Q: What does LDA on r²SCAN+rVV10 geometries give for a ferroelectric Pca2_1 Hf$_{0.5}$Zr$_{0.5}$O$_2$(001) film sandwiched between W(110) electrodes under short-circuit conditions (8 cation planes thick, ordered alloy, bcc W strained to the film, abrupt single-domain model, polarization referenced to cubic fluorite, at the top interface all outermost cations replaced by Ta and 1/2 O added per outermost cation, P pointing away from the top interface) (remark: not checked against measurements)?
A: The shift of the top interface's electron barrier from the stoichiometric interface's is 0.47 eV.

Q: What does TASK on r²SCAN+rVV10 geometries give for a ferroelectric Pca2_1 ZrO$_2$(111) film sandwiched between Ru(0001) electrodes under short-circuit conditions (6 cation planes thick, hcp Ru strained to fit the film, abrupt single-domain model, polarization counted from cubic fluorite, with 1 O removed for each outermost cation at its top interface, polarized away from the top interface) (remark: not checked against measurements)?
A: The shift of the top interface's electron barrier from the stoichiometric interface's is -0.27 eV.

Task: estimate the r²SCAN+rVV10 result for a ferroelectric Pca2_1 HfO$_2$(111) film sandwiched between Ru(0001) electrodes under short-circuit conditions (6 cation planes thick, hcp Ru strained to fit the film, abrupt single-domain model, polarization counted from cubic fluorite, with 1/2 O removed for each outermost cation at its top interface, polarized away from the top interface) (remark: not checked against measurements).
Answer: shift of the top interface's electron barrier from the stoichiometric interface's -0.18 eV

Q: What does TASK on r²SCAN+rVV10 geometries give for a shorted capacitor of polar (Pca21) Hf0.5Zr0.5O2 (001) between Si-ended CoSi2(001) electrodes (8 cation planes thick, ordered alloy, fluorite-type CoSi2 strained to fit the film, abrupt single-domain model, polarization counted from cubic fluorite, with 1/2 F added for each outermost cation at its top interface, polarized toward the top interface) (remark: not checked against measurements; the electrode is strained by up to 5.1%)?
A: The shift of the top interface's electron barrier from the stoichiometric interface's is 0.00 eV.

Task: estimate the LDA on r²SCAN+rVV10 geometries result for ferroelectric orthorhombic (Pca2_1) Hf$_{0.5}$Zr$_{0.5}$O$_2$(111) sandwiched between short-circuited Ir(111) electrodes (6 cation planes thick, ordered alloy, fcc Ir strained to fit the film, abrupt single-domain model, polarization counted from cubic fluorite, with 1/2 O removed and 1/2 N added for each outermost cation at its top interface, polarized away from the top interface) (remark: not checked against measurements).
Answer: shift of the top interface's electron barrier from the stoichiometric interface's -0.13 eV

Task: estimate the TASK on r²SCAN+rVV10 geometries result for a wurtzite Al$_{0.67}$Sc$_{0.33}$N(0001) thin-film capacitor with its top and bottom Pt(111) electrodes shorted together (8 cation planes thick, ordered alloy with zigzag chains of the rarer cation, fcc Pt strained to fit the film, single domain, with 1/3 O added for each outermost cation at its top interface, polarized away from the top interface) (remark: not checked against measurements; an interface reacted).
Answer: shift of the top interface's electron barrier from the stoichiometric interface's -0.43 eV

Task: estimate the TASK on r²SCAN+rVV10 geometries result for a shorted metal-ferroelectric-metal structure of Pca2_1 Hf$_{0.5}$Zr$_{0.5}$O$_2$(001) with Ti-terminated TiN(111) as top and bottom electrodes (8 cation planes thick, ordered alloy, rock-salt TiN strained to fit the film, abrupt single-domain model, polarization counted from cubic fluorite, with Hf in place of all the outermost cations at its top interface, polarized toward the top interface) (remark: not checked against measurements; the reference film became distorted at an interface).
Answer: shift of the top interface's electron barrier from the stoichiometric interface's 0.69 eV

Task: estimate the LDA on r²SCAN+rVV10 geometries result for a shorted capacitor of polar (Pca21) HfO2 (001) between Ti-ended TiN(111) electrodes (8 cation planes thick, rock-salt TiN strained to fit the film, abrupt single-domain model, polarization counted from cubic fluorite, with 1/2 F added for each outermost cation at its top interface, polarized toward the top interface) (remark: not checked against measurements).
Answer: shift of the top interface's electron barrier from the stoichiometric interface's -0.41 eV

Task: estimate the LDA on r²SCAN+rVV10 geometries result for a wurtzite Al$_{0.67}$Sc$_{0.33}$N(0001) thin-film capacitor with its top and bottom Mo(110) electrodes shorted together (8 cation planes thick, ordered alloy with zigzag chains of the rarer cation, bcc Mo strained to fit the film, abrupt single-domain model, with 1 N removed and 1 O added for each outermost cation at its top interface, polarized toward the top interface) (remark: not checked against measurements).
Answer: shift of the top interface's electron barrier from the stoichiometric interface's -0.50 eV

Q: What does TASK on r²SCAN+rVV10 geometries give for a shorted capacitor of polar (Pca21) Hf0.5Zr0.5O2 (001) between O-ended RuO2(100) electrodes (8 cation planes thick, ordered alloy, rutile RuO2 strained to fit the film, abrupt single-domain model, polarization counted from cubic fluorite, with 1/2 O added and 1/2 H added for each outermost cation at its top interface, polarized away from the top interface) (remark: not checked against measurements; sensitive to spin; the film became distorted at an interface; sensitive to spin in the reference capacitor; the reference film became distorted at an interface)?
A: The shift of the top interface's electron barrier from the stoichiometric interface's is 0.15 eV.

Task: estimate the TASK on r²SCAN+rVV10 geometries result for a shorted metal-ferroelectric-metal structure of Pca2_1 Hf$_{0.5}$Zr$_{0.5}$O$_2$(001) with Ta-terminated TaN(111) as top and bottom electrodes (8 cation layers thick, ordered alloy, rock-salt TaN strained to match the film, abrupt interfaces, single domain, polarization referenced to cubic fluorite, 1/2 extra F per outermost cation at the top interface, polarization pointing away from that interface) (remark: not checked against measurements; an electrode reconstructed; an electrode reconstructed in the reference capacitor).
Answer: shift of the top interface's electron barrier from the stoichiometric interface's 0.38 eV

Q: What does RPBE on r²SCAN+rVV10 geometries give for a ferroelectric Pca2_1 ZrO$_2$(001) film sandwiched between W(110) electrodes under short-circuit conditions (8 cation planes thick, bcc W strained to fit the film, abrupt single-domain model, polarization counted from cubic fluorite, with 1 O removed for each outermost cation at its top interface, polarized away from the top interface) (remark: not checked against measurements)?
A: The shift of the top interface's electron barrier from the stoichiometric interface's is -0.26 eV.